{"compound": "Zn4TeSe3", "space_group": "P-43m", "method": "LDA", "birefringence (ne − no)": 0.000}
{"compound": "Li2HfN2", "space_group": "P-3m1", "method": "PBE", "remark": "doubtful", "birefringence (ne − no)": -0.539}
{"compound": "SrTiO3", "space_group": "P4mm", "method": "r2SCAN", "remark": "doubtful: two programs disagree under PBEsol", "birefringence (ne − no)": -0.038, "observed": "SrTiO3 (phase not stated): size of the birefringence = 0.0024 (single crystal, fully 18O-substituted, approximate low-temperature maximum, under 1.40 kV/cm along [110], rotating analyzer)"}
{"compound": "vacancy-ordered double perovskite Rb2SnBr6", "space_group": "Fm-3m", "method": "PBEsol", "birefringence (ne − no)": 0.000}
{"compound": "zinc-blende InP", "space_group": "F-43m", "method": "PBE+D3", "birefringence (ne − no)": 0.000}
{"compound": "Zr3N4", "space_group": "Fd-3m", "method": "r2SCAN+D3(BJ)", "birefringence (ne − no)": 0.000}